Within r2SCAN+rVV10, hafnium(IV) sulfide (P63mc, #186) is found to have a density of 5.93 g/cm³, an energy above competing phases of -83 meV/atom and a cohesive energy of 6.08 eV/atom. Experiment gives HfS2 (P-3m1) a density of 6.03 g/cm³.
Within r2SCAN+U, Cs3Fe3O12Ru2 (P1, #1) is found to have a density of 4.86 g/cm³ and an energy above competing phases of 141 meV/atom.
caesium hexachloroplumbate(IV) (Fm-3m, #225) was studied in DD-r2SCANH with spin-orbit coupling, where its computed band gap equals 3.80 eV.
Within DFT (PBE), BiVO4 (Ama2) is found to have a net moment of 0.00 μB per atom.
Within DFT (PBE), TaMn (Pm-3m) is found to have a density of 13.67 g/cm³, a cohesive energy of 6.27 eV/atom and a states at Fermi level of 0.25 per eV per atom.
Within HSE06 hybrid DFT, magnesium hafnate (R3c, #161) is found to have a computed least direct gap of 6.94 eV.
AsMn3 (Pm-3n, #223) was studied in r2SCAN meta-GGA, where its density equals 6.99 g/cm³, its energy above competing phases equals 177 meV/atom, its cohesive energy equals 3.24 eV/atom and its states at Fermi level equals 0.58 per eV per atom.
Lu2S (Pnma, #62) was studied in a learned potential, on a structure that the potential relaxed and DFT didn't, where its volume by a learned potential, on a structure that it relaxed and DFT didn't equals 22.09 Å³ per atom, its formation energy by a learned potential, on a structure that it relaxed and DFT didn't equals -1.243 eV per atom and its energy above rivals by a learned potential, on a structure that it relaxed and DFT didn't equals 169 meV per atom.